Computed values

DFT-r2SCAN gives α-NaFeO2-type potassium bismuth sulfide a ΔEf of -0.94 eV atom⁻¹.

DFT-r2SCAN predicts that NiThSi2 (space group Cmcm) has a ΔEf of -0.86 eV atom⁻¹.

DFT-r2SCAN gives ZnMg3Te4 (space group I-42m) a ΔEf of -0.93 eV atom⁻¹.

r2SCAN+D4 gives ScGe2F7 (space group C2) a ΔEf of -3.02 eV atom⁻¹.